First-principles data

Formula & Space group & Theory & Result \\
\hline
C10H12BrNO4 & P-1 & r2SCAN+rVV10 & ΔHf -0.2 eV per atom \\
Sc6AsSe5 & C2/m & DFT (r2SCAN) & spectral position of the reflectivity minimum 510 nm; dip reflectance 7 % \\